TiN(111) with a full layer of O in place of the next N layer, with adsorbed H2O2, coverage 1.08 per nm², reacted: split into 2 × OH (on Ti), 1 O-O bond opened | vdW-DF2 (remark: not checked against measurements; an idealized termination; other products may be lower) | E_ads for reactive adsorption from the gas phase (negative if exothermic): -5.46 eV
atomic O adsorbed on amorphous Al2O3 with 7.2 OH per nm², coverage 0.90 per nm², reacted: O2H (with OH from the surface, on Al) | HSE06-D3//r²SCAN+rVV10 (remark: not checked against measurements; one small patch, and a learned potential made the glass; the surface is metastable, as it has a lower form; other products may be lower) | E_ads for reactive adsorption from the gas phase (negative if exothermic): -1.76 eV